DFT results

1. 4H-ZnS, starting from P63mc structure 1: LDA theoretical band gap 2.42 eV [experimental value: band gap 3.85 eV (4H)]